Calculated properties

compound & space group & theory & result \\
\hline
Ca$_5$Pd$_2$Si & I4/mcm & DFT-r2SCAN & shear modulus G 20.6 GPa; elastic modulus 53.1 GPa; ν 0.29; density ρ 3.48 g/cm^3; K 41.9 GPa; universal anisotropy 0.31 \\
MnNiRhGe & I-4m2 & DFT-r2SCAN & formation enthalpy -0.41 eV/atom \\
BaEuCu$_2$Se$_2$F$_2$ & P4mm & DFT-r2SCAN & V/N 19.1 Å^3/atom \\
Ag$_4$ZnF$_6$ & P4/mnc & r2SCAN shifted to the HSE06 gap & static index of refraction (electronic only) 1.77; clamped-ion dielectric permittivity ε(∞) 3.13; n(589 nm) 1.81; optical birefringence (λ → ∞) 0.024; 589 nm birefringence 0.025; lowest photon energy with direct absorption coefficient α$_{dir}$ ≥ 1 μm⁻¹ 3.48 eV \\
La$_3$ScGa$_2$ & Ibam & DFT-r2SCAN & formation enthalpy -0.47 eV/atom \\
C$_{10}$H$_{20}$O$_6$ & P2$_1$ & r2SCAN+rVV10 & convex hull distance ΔE$_{hull}$ 149 meV atom⁻¹; energy of cohesion 4.37 eV/atom; density ρ 1.37 g/cm^3 \\
MgHfZn11 & C2/m & DFT-r2SCAN & formation enthalpy -0.08 eV/atom \\
NaCa$_2$ScTe$_4$ & P2/m & r2SCAN+rVV10 & principal EFG component V$_{zz}$ at the Na site 0.094 ×10²¹ V/m²; quadrupole asymmetry parameter for sodium 0.24; magnitude of C$_Q$(Na) 0.235 MHz; highest zero-field quadrupole resonance frequency of the Na nuclei 0.119 MHz; principal EFG component V$_{zz}$ at the Sc site -1.88 ×10²¹ V/m²; quadrupole asymmetry parameter for scandium 0.09 \\
NbPd$_2$Zn$_3$ & P4/mmm & DFT-r2SCAN & magnitude of C$_Q$(Pd) 47.6 MHz; highest zero-field quadrupole resonance frequency of the Pd nuclei 14.3 MHz \\
Dy$_2$Ru$_3$Ge$_5$ & Ibam & DFT-r2SCAN & colour parameter L* 73; CIE a* -2; b* 0.00; chroma C* 2 \\
Y$_2$CuGeBi & P6$_3$/mmc & DFT-r2SCAN & V/N 23.8 Å^3/atom \\
Sc$_2$AsP & P6$_3$/mmc & DFT-r2SCAN & principal EFG component V$_{zz}$ at the Sc site -1.11 ×10²¹ V/m²; quadrupole asymmetry parameter for scandium 0.00; magnitude of C$_Q$(Sc) 5.88 MHz; highest zero-field quadrupole resonance frequency of the Sc nuclei 1.26 MHz; principal EFG component V$_{zz}$ at the As site -0.51 ×10²¹ V/m²; quadrupole asymmetry parameter for arsenic 0.00 \\